According to r2SCAN+rVV10, FE PbZr0.5Ti0.5O3 (tetragonal, P4mm, (001) orientation) between the Ni-terminated faces of two NiAl(001) electrodes shorted together (16 cation planes thick, ending in (Zr,Ti)O2 below and PbO above, ordered alloy, CsCl-type NiAl strained to fit the film, abrupt single-domain model, polarized toward the top interface, at the interface that the polarization points away from) (remark: not checked against measurements) has a N_contacts/A for O(film)–Ni(electrode) of 12.6 per nm², a min. contact length (film O to electrode Ni) of 1.87 Å, an avg. contact length, film O to electrode Ni of 1.87 Å, a N_contacts/A for Zr(film)–Ni(electrode) of 12.6 per nm², a min. contact length (film Zr to electrode Ni) of 2.95 Å and an avg. contact length, film Zr to electrode Ni of 2.98 Å.